First-principles data

According to r²SCAN+rVV10, monoclinic Y₆Bi₃TeSe₂ [C2/m, monoclinic] has an elastic stiffness constant C11 of 118 GPa, an elastic stiffness constant C12 of 34.0 GPa, an elastic stiffness constant C13 of 51.8 GPa, an elastic stiffness constant C22 of 118 GPa, an elastic stiffness constant C23 of 51.9 GPa and an elastic stiffness constant C33 of 103 GPa. According to r²SCAN+U, triclinic Ca₈Fe₅W₃O₂₄ (calcium iron tungsten oxide) [P1̄, triclinic] has an elastic stiffness constant C44 of 94.4 GPa, an elastic stiffness constant C55 of 94.5 GPa, an elastic stiffness constant C66 of 71.9 GPa, an elastic stiffness constant C14 of 1.5 GPa, an elastic stiffness constant C15 of 2.3 GPa and an elastic stiffness constant C16 of 0.4 GPa. According to r2SCAN, orthorhombic Nd-Ni-Al compound NdNiAl₄ [Cmcm, orthorhombic] has an elastic stiffness constant C44 of 55.8 GPa, an elastic stiffness constant C55 of 85.2 GPa and an elastic stiffness constant C66 of 71.5 GPa. According to r2SCAN, monoclinic BaAg₂GeF₈ [P2/m, monoclinic] has an elastic stiffness constant C46 of -2.4 GPa. According to r²SCAN+U, triclinic Sc₃TiO₆ (scandium titanium oxide) [P1̄, triclinic] has an elastic stiffness constant C11 of 268 GPa, an elastic stiffness constant C12 of 154 GPa, an elastic stiffness constant C13 of 147 GPa, an elastic stiffness constant C22 of 268 GPa, an elastic stiffness constant C23 of 128 GPa and an elastic stiffness constant C33 of 276 GPa. At the r2SCAN level, monoclinic Ca₂PdAs₂ (calcium palladium arsenide) [C2/m, monoclinic] shows an elastic stiffness constant C11 of 111 GPa, an elastic stiffness constant C12 of 38.9 GPa, an elastic stiffness constant C13 of 43.7 GPa, an elastic stiffness constant C22 of 132 GPa, an elastic stiffness constant C23 of 40.0 GPa and an elastic stiffness constant C33 of 98.8 GPa. According to r²SCAN+rVV10, orthorhombic BaAuP (barium gold phosphide) [Cmcm, orthorhombic] has an elastic stiffness constant C44 of 33.7 GPa, an elastic stiffness constant C55 of 16.4 GPa and an elastic stiffness constant C66 of 10.6 GPa. According to r²SCAN+rVV10, triclinic C₁₃H₁₆Ru [P1̄, triclinic] has an elastic stiffness constant C24 of -0.4 GPa, an elastic stiffness constant C25 of 0.5 GPa, an elastic stiffness constant C26 of -2.4 GPa, an elastic stiffness constant C34 of -1.5 GPa, an elastic stiffness constant C35 of -2.0 GPa and an elastic stiffness constant C36 of 0.3 GPa.